DFT results

When CaHMgP in R-3m ((0001) in-plane biaxial strain of +2%, no out-of-plane cell relaxation) is calculated with PBEsol, the directionally averaged hole effective mass (harmonic mean) is 0.378 m0, the ΔE vs. the undeformed cell is 6.193 meV/atom and the half-trace of the in-plane stress tensor (compression negative) is 2.729 GPa.
We ran MVS on Ca5P8 in C2/m (biaxial ε∥ = +1%, (001) plane) and found that its directionally averaged hole effective mass (harmonic mean) is 0.724 m0.
We ran mBJ on LaAuO2 in Pnnm (+0.5% biaxial strain in the (010) plane) (remark: doubtful) and found that its directionally averaged hole effective mass (harmonic mean) is 1.293 m0.
We ran PBEsol on TlTaF6 in R-3m and found that its directionally averaged hole effective mass (harmonic mean) is 1.394 m0 and its median energy of optical transitions is 8.061 eV.
When MgCdZn2S4 in R3m (-1.5% biaxial strain in the (0001) plane) is calculated with LDA, the directionally averaged hole effective mass (harmonic mean) is 0.510 m0.
We ran HSE06+D3(BJ) on C2I4O2Pt2 in C2/c (biaxial ε∥ = +1.6%, (010) plane) (remark: doubtful) and found that its directionally averaged hole effective mass (harmonic mean) is 1.731 m0.
We ran rVV10 on C2H6Hg in P2_1/c (strained +2.25% in shear between [001] and [010]) (remark: doubtful) and found that its directionally averaged hole effective mass (harmonic mean) is 1.944 m0.
When CaMoO4 in I41/a (at 16 GPa) is calculated with LDA (remark: doubtful), the directionally averaged hole effective mass (harmonic mean) is 2.704 m0.
We ran LDA on C2H6Zn in P2_1/c (pressure: 8 GPa) and found that its directionally averaged hole effective mass (harmonic mean) is 1.236 m0.
We ran r²SCAN+D4 on C4H11NO2 in P2_1/c and found that its directionally averaged hole effective mass (harmonic mean) is 1.673 m0.
When Ga2AlB2As5 in Cm (+1% biaxial strain in the (010) plane, other dimensions held) is calculated with r2SCAN, the directionally averaged hole effective mass (harmonic mean) is 0.201 m0, the ΔE vs. the undeformed cell is 2.831 meV/atom and the half-trace of the in-plane stress tensor (compression negative) is 2.347 GPa.
We ran r2SCAN on Ag2Mn2NiO6 in R3 (pressure: 4 GPa) (remark: doubtful) and found that its directionally averaged hole effective mass (harmonic mean) is 4.806 m0.
We ran r2SCAN on Cl2FSn in I4/mmm (pressure: 2 GPa) (remark: doubtful) and found that its directionally averaged hole effective mass (harmonic mean) is 0.475 m0.
We ran r2SCAN on CsGeSb in P6_3mc and found that its directionally averaged hole effective mass (harmonic mean) is 0.228 m0, its shear modulus (VRH average) is 17.03 GPa, its Young's modulus (Voigt–Reuss–Hill average) is 42.21 GPa, its elastic constant C11 is 50.07 GPa and its elastic constant C12 is 17.09 GPa.
When SrLaScO4 in I4mm is calculated with WC (remark: doubtful), the directionally averaged hole effective mass (harmonic mean) is 0.940 m0.
When AlB5N4P2 in R3 (biaxial ε∥ = +1%, (0001) plane) is calculated with AM05, the directionally averaged hole effective mass (harmonic mean) is 0.850 m0.
We ran N12 on C2H8ClN in C2/m and found that its directionally averaged hole effective mass (harmonic mean) is 2.389 m0.
When Pb2Sn6Se7S in Cm is calculated with mBJ, the directionally averaged hole effective mass (harmonic mean) is 0.209 m0.
When Ge4Sn2STe5 in P3m1 is calculated with r2SCAN, the directionally averaged hole effective mass (harmonic mean) is 0.487 m0, the shear modulus (VRH average) is 21.44 GPa, the Young's modulus (Voigt–Reuss–Hill average) is 52.17 GPa, the elastic constant C11 is 85.21 GPa and the elastic constant C12 is 20.61 GPa.
When Bi2MgO4 in C2/m (pressure: 1.5 GPa) is calculated with LAK, the directionally averaged hole effective mass (harmonic mean) is 0.963 m0.
We ran PBEsol on In2O3 in C2/m and found that its directionally averaged hole effective mass (harmonic mean) is 1.179 m0.
When C8H10N14O4 in P-1 (biaxial ε∥ = -2%, (001) plane) is calculated with rVV10, the directionally averaged hole effective mass (harmonic mean) is 1.787 m0, the ΔE vs. the undeformed cell is 0.949 meV/atom and the half-trace of the in-plane stress tensor (compression negative) is -0.846 GPa.
When AlB2Ga2P5 in R3m (-2% uniaxial deformation along [0001]) is calculated with PBEsol, the directionally averaged hole effective mass (harmonic mean) is 0.306 m0, the ΔE vs. the undeformed cell is 4.917 meV/atom and the uniaxial stress (tension positive) is -4.687 GPa.
When ClCsGeO6 in P312 (-1.6% uniaxial deformation along [11-20]) is calculated with r²SCAN+D3(BJ) (remark: doubtful), the directionally averaged hole effective mass (harmonic mean) is 5.209 m0.
We ran vdW-DF-cx on CdSiP2 in I-42d (-1.6% uniaxial strain along [110]) and found that its directionally averaged hole effective mass (harmonic mean) is 0.279 m0. As measured, unstrained CdSiP2 (chalcopyrite, I-42d) has a hole mass of 0.7 m_e.
When alpha-lead monoxide in P4/nmm (strained +2.25% in shear between [100] and [001]) is calculated with TASK, the directionally averaged hole effective mass (harmonic mean) is 2.779 m0.
When Bi2InGaC2O2 in P3m1 (on the lattice of Y2InGaC2O2) is calculated with WC, the directionally averaged hole effective mass (harmonic mean) is 0.617 m0.
When N in Immm is calculated with HSE06+D3 (remark: doubtful), the directionally averaged hole effective mass (harmonic mean) is 5.730 m0.
We ran r2SCAN on Cu2O2Sr in I4_1/amd (biaxial ε∥ = +2%, (100) plane) and found that its directionally averaged hole effective mass (harmonic mean) is 0.806 m0, its ΔE vs. the undeformed cell is 5.784 meV/atom and its half-trace of the in-plane stress tensor (compression negative) is 3.198 GPa.
When C12H10Cl2HgN2O4 in P-1 is calculated with HSE06+D3(BJ) (remark: doubtful), the directionally averaged hole effective mass (harmonic mean) is 1.910 m0.
When ferroelectric orthorhombic zirconium oxide (biaxial ε∥ = -3%, (010) plane) is calculated with MS1, the directionally averaged hole effective mass (harmonic mean) is 1.993 m0.
We ran TASK on GaS2SbSe in Cm (remark: doubtful) and found that its directionally averaged hole effective mass (harmonic mean) is 0.947 m0.